tetragonal Cs₃RbTe₂Cl₈Br₄ (space group P4̄m2)
functional: PBEsol
V/N: 32.6 Å^3/atom

Heusler MnRu₂Sn
functional: PBEsol+DMFT
remark: not the ground state
maximum PM-phase persistent d-shell moment: 3.454 μ_B
instantaneous d-shell moment (maximum over sites): 3.649 μ_B

BaCu2Si (space group R-3m), neutral Cu vacancy, 32-atom cell, from the pure elements
functional: PBEsol
defect formation enthalpy ΔHf: 0.65 eV

triclinic In₂GaAl₃Sb₆ (space group P1), Al-site Ge (Ge_Al) (site 1 of 2), 1 of 9 replaced
functional: HSE06
remark: doubtful
energy of substitution: 1.60 eV

CaMgAgGa (space group F-43m)
functional: HSE06
DOS near EF (about ±0.2 eV): 0.403 states/eV per atom
mean Fermi velocity ⟨vF⟩: 8.284 10⁵ m/s

triclinic Ti₅Mo (space group P1̄)
functional: EAM (force field)
V/N: 17.4 Å^3/atom

(0 0 1) orthorhombic FePd₃Cu surface (space group Cmcm), film thickness 5.8 Å
functional: HSE06
remark: doubtful: it includes the strain energy of another functional's geometry
surface energy σ: 1.55 J m-2

rhombohedral KRhSe₂ (space group R3m)
functional: HSE06
calculated energy band gap: 1.78 eV

tetragonal Sr₂MgAg₃Al₄ (space group P4̄m2)
functional: vdW-DF-C09
DOS near EF (about ±0.4 eV): 0.527 states/eV per atom

(112̄0) trigonal Nb₄W₂Mo₃ surface (space group P3̄m1), film thickness 9.0 Å
functional: r²SCAN
DOS near EF (about ±0.2 eV): 0.763 states/eV per atom

(1 0 0) tetragonal BeAg₂SnS₄ surface (space group I4̄2m), film thickness 10.5 Å
functional: r²SCAN
surface energy σ: 0.76 J m-2

orthorhombic ordered Sn₀.₁₂₅Ge₀.₂₅Si₀.₆₂₅ (space group Pmm2), Ge-site C (C_Ge) (site 2 of 2), 1 of 8 replaced
functional: r2SCAN+rVV10
calculated occupied-unoccupied gap: 0.127 eV

cubic WZn₆ (space group Fm3̄m)
functional: r²SCAN
unit-cell parameter a: 7.616 Å

Ga3Al2PAs4 (space group Cm), (010) surface, 4.0 Å film
functional: r2SCAN+D3(BJ)-ATM
electron affinity (EA): 3.61 eV

monoclinic Sb₆S₄Te₅ (space group Cm), atomically thin sheet, 2L
functional: LDA
conduction-band effective mass: 0.14 m0

(0 0 1) monoclinic V₃WCr surface (space group C2/m), film thickness 11.7 Å
functional: HSE06
remark: doubtful: it includes the strain energy of another functional's geometry
surface energy σ: 3.06 J m-2

rhombohedral SrMg₂Zn₂In₂ (space group R3̄m)
functional: r²SCAN
V/N: 24.2 Å^3/atom

rhombohedral ordered Ge₀.₇₅Si₀.₂₅ (space group R3m), Ge-site Pb (Pb_Ge) (site 4 of 12), 1 of 36 replaced
functional: PET-MAD-S 1.6 (machine-learned potential)
energy of substitution: 1.02 eV

monoclinic Cd₃Hg₄ZnS₈ (space group Pm), Cd-site Ga (Ga_Cd) (site 3 of 3), 1 of 6 replaced
functional: HSE06
remark: doubtful: it includes the strain energy of another functional's geometry
energy of substitution: 0.92 eV

Zn3Se2Te (space group Cc)
functional: HSE06
V/N: 25.0 Å^3/atom

tetragonal ZrIr₂Pd (space group P4/mmm), neutral Ir on the Zr site (Ir_Zr), 32-site supercell, all Δμ = 0 relative to the elemental phases
functional: r2SCAN+SOC
defect formation enthalpy ΔHf: 4.42 eV

CdHg4Te5 (space group Imm2)
functional: PBEsol
V/N: 34.4 Å^3/atom

orthorhombic MnFe₂Co₈Ni (space group Cmm2)
functional: PBEsol
remark: doubtful
lowest q = 0 optical phonon frequency ν_opt (minus sign if imaginary): 155.9 cm-1

tetragonal YZr₄N₄ (space group I4/m)
functional: PBEsol
ΔEf: -1.74 eV atom⁻¹

chalcopyrite CuGaS₂, Ga-site Na (Na_Ga), 1 of 8 replaced
functional: ωB97X
remark: doubtful: the run may have ended in a false, metastable or unconverged electronic or spin state
calculated largest gap near EF: 2.823 eV
calculated occupied-unoccupied gap: 0.000 eV
net spin magnetic moment per cell: 0.250 μ_B
highest spin magnetic moment among all atomic sites: 0.075 μ_B
measured: undoped CuGaS2 (chalcopyrite, I-42d): band gap 2.44 eV

(112̄0) rhombohedral Sc₃S₂ surface (space group R3̄m), film thickness 5.3 Å
functional: PBEsol
surface energy σ: 1.24 J m-2

(0001) hexagonal Mg₂CuAl surface (space group P6₃/mmc), film thickness 12.6 Å
functional: PBEsol
surface energy σ: 0.85 J m-2

(1 0 0) orthorhombic RbSb surface (space group P2₁2₁2₁), film thickness 10.8 Å
functional: r2SCAN+rVV10
calculated smallest direct gap: 0.208 eV
measured: bulk RbSb (P212121): band gap 0.88 eV

MgNi3 (space group P63/mmc), (0001) surface, 8.2 Å film
functional: HSE06
remark: doubtful
vacuum work function: 3.88 eV

α-Gd₂S₃, S-site As (As_S) (site 3 of 3), 1 of 24 replaced
functional: HSE06
calculated largest gap near EF: 0.720 eV
calculated occupied-unoccupied gap: 0.720 eV
net spin magnetic moment per cell: 113 μ_B
highest spin magnetic moment among all atomic sites: 7.069 μ_B
measured: undoped Gd2S3 (phase not stated): band gap 2.55 eV

(1 1 1) cubic Rb₂ReCl₆ surface (space group Fm3̄m), film thickness 23.0 Å
functional: HSE06
remark: not the ground state
average distance from each atom to its closest neighbor: 2.628 Å
slab thickness between the outermost nuclei: 20.41 Å
separation of the closest pair of atoms: 2.353 Å

Nb4Mo2SiGe3 (space group Amm2)
functional: r²SCAN
ρ: 8.402 g/cm^3
average distance from each atom to its closest neighbor: 2.568 Å
unit-cell parameter a: 3.580 Å
lattice parameter b: 9.445 Å
c-axis length: 9.464 Å
average distance from Si to its 9 nearest neighbors: 2.605 Å